First-principles data

According to GGA-PBE, FeCoB$_2$ (space group P2$_1$/m) (+4.5% uniaxial strain along [001]) has an electronic density of states near the Fermi level (within about 0.2 eV) of 0.644 states/eV per atom, a spin polarization near the Fermi level of -65.04 % and a maximum site-projected spin moment of 1.145 μ_B. According to GGA-PBE, ordered Hf$_{0.5}$Ti$_{0.5}$N (space group P-6m2) (-1% uniaxial strain along [1-100]) has an electronic density of states near the Fermi level (within about 0.2 eV) of 0.290 states/eV per atom, a total energy per atom referenced to zero strain of 1.561 meV/atom and a uniaxial stress (tension positive) of -4.574 GPa. At the LDA level, an ultrathin sheet of WHfS$_3$Se (on the lattice of WMoS3Se) shows an electronic density of states near the Fermi level (within about 0.2 eV) of 0.491 states/eV per atom. According to WC, Cr$_2$AlB$_2$ MAB phase has an electronic density of states near the Fermi level (within about 0.2 eV) of 0.451 states/eV per atom. According to GGA-PBEsol, MoSb$_2$ (space group Pnnm) (+0.8% biaxial strain in the (001) plane) (remark: doubtful) has an electronic density of states near the Fermi level (within about 0.2 eV) of 1.032 states/eV per atom and an average in-plane normal stress (+ tensile, − compressive) of 1.252 GPa. At the LDA level, VFeCoGe (space group F-43m) shows an electronic density of states near the Fermi level (within about 0.2 eV) of 0.534 states/eV per atom, an average electron speed at the Fermi level of 1.930 10⁵ m/s, a spin polarization near the Fermi level of 75.29 % and a maximum site-projected spin moment of 1.028 μ_B. At the PW91 level, Cd$_3$PbSe$_4$ (space group Pm-3m) shows an electronic density of states near the Fermi level (within about 0.2 eV) of 0.156 states/eV per atom. At the GGA-PBEsol level, Pt$_3$PdSi$_4$ (space group Pm) (+2.4% biaxial strain in the (100) plane) shows an electronic density of states near the Fermi level (within about 0.2 eV) of 0.258 states/eV per atom, a total energy per atom referenced to zero strain of 15.45 meV/atom and an average in-plane normal stress (+ tensile, − compressive) of 6.659 GPa. According to LDA, CdPb$_2$CuO$_4$ (space group P4mm) (at 1 GPa) (remark: doubtful) has an electronic density of states near the Fermi level (within about 0.2 eV) of 0.204 states/eV per atom. According to GGA-PBEsol, Ti$_4$HfCN$_4$ (space group R3m) has an electronic density of states near the Fermi level (within about 0.2 eV) of 0.351 states/eV per atom. At the r²SCAN level, Ni$_3$Au$_3$Sn$_2$ (space group Amm2) shows an electronic density of states near the Fermi level (within about 0.2 eV) of 0.565 states/eV per atom. At the LDA level, Ni$_3$Hg$_2$Ga (space group P4/mmm) (+0.75% uniaxial strain along [110]) shows an electronic density of states near the Fermi level (within about 0.2 eV) of 0.574 states/eV per atom. According to GGA-PBE, TaNbMo$_3$ (space group R3m) (+3.6% uniaxial strain along [1-100], other dimensions held) has an electronic density of states near the Fermi level (within about 0.2 eV) of 0.547 states/eV per atom, a total energy per atom referenced to zero strain of 20.94 meV/atom and a uniaxial stress (tension positive) of 11.20 GPa. At the GGA-PBE level, Ag$_7$In$_3$ (space group P3m1) (+0.8% uniaxial strain along [0001]) shows an electronic density of states near the Fermi level (within about 0.2 eV) of 0.344 states/eV per atom. At the WC level, NiAs-type chromium monoantimonide (+2% uniaxial strain along [11-20]) shows an electronic density of states near the Fermi level (within about 0.2 eV) of 0.575 states/eV per atom, an average electron speed at the Fermi level of 4.553 10⁵ m/s, a spin polarization near the Fermi level of 31.55 % and a maximum site-projected spin moment of 2.840 μ_B. Measurements on unstrained CrSb (hexagonal, P63/mmc) find an ordered moment of 2.7 μB (for Cr, neutron diffraction). According to GGA-PBE, Fe2CoNi (space group P4/mmm) has an electronic density of states near the Fermi level (within about 0.2 eV) of 1.080 states/eV per atom, an average electron speed at the Fermi level of 3.112 10⁵ m/s, a spin polarization near the Fermi level of -36.74 % and a maximum site-projected spin moment of 2.537 μ_B. At the GGA-PBEsol level, TaNb4C5 (space group P-6m2) (on the lattice of TaNb4N5) shows an electronic density of states near the Fermi level (within about 0.2 eV) of 0.737 states/eV per atom. According to rSCAN, AuSn$_4$ (space group Ccce) (+2.4% uniaxial strain along [001]) has an electronic density of states near the Fermi level (within about 0.2 eV) of 0.400 states/eV per atom. According to LAK, La$_6$CdInC$_2$ (space group P4/mmm) has an electronic density of states near the Fermi level (within about 0.2 eV) of 0.806 states/eV per atom. At the GGA-PBE level, ZrMoN2 (space group P-6m2) (+0.5% biaxial strain in the (0001) plane) shows an electronic density of states near the Fermi level (within about 0.2 eV) of 0.434 states/eV per atom, an average electron speed at the Fermi level of 4.411 10⁵ m/s, a total energy per atom referenced to zero strain of 1.165 meV/atom and an average in-plane normal stress (+ tensile, − compressive) of 2.460 GPa. At the GGA-PBEsol level, BaTaO3 (space group P4/mmm) (at 4 GPa) shows an electronic density of states near the Fermi level (within about 0.2 eV) of 0.230 states/eV per atom. According to GGA-PBE, Sn$_2$Pb$_3$Si$_3$ (space group Pm) (-2.4% biaxial strain in the (001) plane) has an electronic density of states near the Fermi level (within about 0.2 eV) of 0.422 states/eV per atom and an average in-plane normal stress (+ tensile, − compressive) of -1.241 GPa. At the GGA-PBE level, Ga2Al2N3As (space group R3m) shows an electronic density of states near the Fermi level (within about 0.2 eV) of 0.156 states/eV per atom, a Hill-averaged shear modulus G$_H$ of 40.48 GPa, a Young's modulus (Voigt–Reuss–Hill average) of 109.6 GPa, a single-crystal elastic constant C11 of 206.1 GPa, a single-crystal elastic constant C12 of 57.39 GPa and a single-crystal elastic constant C13 of 91.86 GPa. At the GGA-PBE level, Nb$_6$BiSb (space group Pm-3) (-1.5% biaxial strain in the (001) plane, other dimensions held) (remark: doubtful) shows an electronic density of states near the Fermi level (within about 0.2 eV) of 0.436 states/eV per atom.